{"compound": "Mo-site Hf paired with a neighbouring S vacancy in free-standing ML 2H-MoS₂", "method": "DFT-HSE06", "remark": "a lower bound, as the guest's own compounds aren't counted; not checked against measurements", "formation energy when neutral (Mo-rich, with Hf from hcp Hf) [eV]": 0.99, "formation energy when neutral (S-rich, with Hf from hcp Hf) [eV]": -0.47}
{"compound": "a vacancy of W beside O on Se's site in free-standing monolayer 2H-WSe2", "method": "r2SCAN+rVV10", "remark": "not checked against measurements", "formation energy when neutral (from O2 gas, bcc W and solid Se) [eV]": 3.31}